DFT results

1. orthorhombic SrGaP in Pnma, substitutional tellurium impurity at the phosphorus site (Te_P), on 1 of 8 sublattice sites: AM05 (remark: doubtful: it includes the strain energy of another functional's geometry) substitutional energy 0.37 eV
2. tetragonal FeAl2 in P4/mmm, substitutional ruthenium impurity at the iron site (Ru_Fe), on 1 of 8 sublattice sites: SCAN+rVV10 (remark: doubtful: it includes the strain energy of another functional's geometry) substitutional energy -0.97 eV
3. A15 V3Ge in Pm-3n, substitutional rhenium impurity at the vanadium site (Re_V), on 1 of 24 sublattice sites: MACE-MPA-0 (machine-learned potential) substitutional energy 0.25 eV
4. orthorhombic RbH2OF in Pnma, substitutional chlorine impurity at the fluorine site (Cl_F), on 1 of 8 sublattice sites: PBEsol+D3 (remark: doubtful: it includes the strain energy of another functional's geometry) substitutional energy 2.06 eV
5. rhombohedral Ti8C5 in R-3m, substitutional zinc impurity at the titanium site (Zn_Ti) (3-fold site), on 1 of 16 sublattice sites: PET-OMat-S (machine-learned potential) substitutional energy 1.88 eV
6. orthorhombic AgAlSTe in I212121, substitutional iodine impurity at the tellurium site (I_Te), on 1 of 8 sublattice sites: r²SCAN-L (remark: doubtful: it includes the strain energy of another functional's geometry) substitutional energy 1.23 eV
7. tetragonal YGa2Sb in P4/mmm, substitutional aluminum impurity at the antimony site (Al_Sb), on 1 of 8 sublattice sites: LDA (remark: doubtful: it includes the strain energy of another functional's geometry) substitutional energy 0.11 eV
8. tetragonal NbPt9Ga2 in P4/mmm, substitutional cadmium impurity at the gallium site (Cd_Ga), on 1 of 4 sublattice sites: HSE06 substitutional energy 1.02 eV
9. orthorhombic BaGa4O7 in Pmn21, substitutional cadmium impurity at the gallium site (Cd_Ga) (site 1 of 2), on 1 of 16 sublattice sites: r²SCAN substitutional energy 4.69 eV
10. trigonal Hf3TiS2Se6 in P3m1, substitutional bismuth impurity at the selenium site (Bi_Se) (site 4 of 6), on 1 of 18 sublattice sites: rVV10 substitutional energy 2.67 eV
11. tetragonal Ca2ZnNAs in P4/mmm, substitutional antimony impurity at the arsenic site (Sb_As), on 1 of 6 sublattice sites: PBEsol substitutional energy 0.33 eV
12. hexagonal Sc2PBi in P63/mmc, substitutional arsenic impurity at the bismuth site (As_Bi), on 1 of 8 sublattice sites: PBEsol substitutional energy -0.80 eV
13. Ti3Cu3O in Fd-3m, Cd substituting for Ti, 1 in 12: SevenNet-l3i5 (machine-learned potential) substitutional energy 1.35 eV
14. WMoSTe3 in Cm, I substituting for Te (site 1 of 3), 1 in 12: GAM (remark: doubtful: it includes the strain energy of another functional's geometry) substitutional energy 0.96 eV
15. monoclinic Sr2CaPt6PdB2 in C2/m, substitutional copper impurity at the platinum site (Cu_Pt), on 1 of 18 sublattice sites: r²SCAN+D3(BJ)-ATM (remark: doubtful: it includes the strain energy of another functional's geometry) substitutional energy 1.26 eV
16. Cd3SeTe2 in P-4m2, Sb substituting for Te (site 2 of 3), 1 in 8: HSE06 substitutional energy 1.96 eV
17. phenacite-type Ge3N4, substitutional copper impurity at the germanium site (Cu_Ge), on 1 of 18 sublattice sites: MACE-MPA-0 (machine-learned potential) substitutional energy 4.10 eV
18. monoclinic Mg2ZrTiN4 in P2/m, substitutional phosphorus impurity at the nitrogen site (P_N) (next to 3 Mg, 1 Ti and 2 Zr), on 1 of 16 sublattice sites: PET-OMat-S (machine-learned potential) substitutional energy 3.26 eV
19. orthorhombic PdAl3 in Pnma, substitutional gallium impurity at the aluminum site (Ga_Al) (9-fold site), on 1 of 24 sublattice sites: PBEsol substitutional energy 0.15 eV
20. cubic Ag3Sn in Pm-3m, substitutional cadmium impurity at the silver site (Cd_Ag), on 1 of 24 sublattice sites: r²SCAN+rVV10 substitutional energy -0.01 eV
21. tetragonal Ba4SrCa3 in P4/mmm, substitutional sodium impurity at the strontium site (Na_Sr), on 1 of 4 sublattice sites: r²SCAN substitutional energy -0.02 eV
22. orthorhombic Ca2CuGa3Al4 in C222, substitutional mercury impurity at the gallium site (Hg_Ga) (5-fold site), on 1 of 9 sublattice sites: HSE06 substitutional energy 0.07 eV
23. tetragonal Ga4AlAs5 in I-4m2, substitutional germanium impurity at the arsenic site (Ge_As) (site 1 of 3), on 1 of 15 sublattice sites: r²SCAN substitutional energy 1.83 eV
24. tetragonal SrCaIr2Si2 in P4mm, substitutional nickel impurity at the iridium site (Ni_Ir), on 1 of 8 sublattice sites: vdW-DF-cx (remark: doubtful: it includes the strain energy of another functional's geometry) substitutional energy 0.76 eV
25. triclinic InGa7Te2Se6 in P1, substitutional antimony impurity at the tellurium site (Sb_Te) (next to 1 Ga and 2 In), on 1 of 4 sublattice sites: PET-OMAD-S+D3(BJ) (machine-learned potential) substitutional energy 1.00 eV
26. tetragonal SrMg2H6 in P4/mmm, substitutional gold impurity at the magnesium site (Au_Mg), on 1 of 8 sublattice sites: LDA (remark: doubtful: it includes the strain energy of another functional's geometry) substitutional energy 2.46 eV
27. HfZr2Se3Te3, substitutional bromine impurity at the tellurium site (Br_Te) (site 3 of 3) in a sheet, on 1 of 9 sublattice sites: optB88-vdW (remark: doubtful: it includes the strain energy of another functional's geometry) substitutional energy -1.18 eV
28. ilmenite-type CdSnO3, substitutional hafnium impurity at the tin site (Hf_Sn), on 1 of 8 sublattice sites: r²SCAN+D3(BJ)-ATM (remark: doubtful: it includes the strain energy of another functional's geometry) substitutional energy -5.31 eV
29. rhombohedral Hf2PtNiSi2 in R3m, substitutional gold impurity at the platinum site (Au_Pt), on 1 of 4 sublattice sites: HSE06 substitutional energy 2.60 eV
30. monoclinic K2SrZn2S4 in C2/m, substitutional antimony impurity at the sulfur site (Sb_S) (3-fold site), on 1 of 24 sublattice sites: r²SCAN substitutional energy 2.92 eV
31. In5Al2PAs6 in Imm2, Hf substituting for In (site 2 of 5), 1 in 10: PBEsol substitutional energy 0.40 eV
32. β′-MoO3 in P21/c, Na substituting for Mo (6-fold site), 1 in 8: HSE06 (remark: doubtful: the cell isn't fully relaxed) substitutional energy 11.59 eV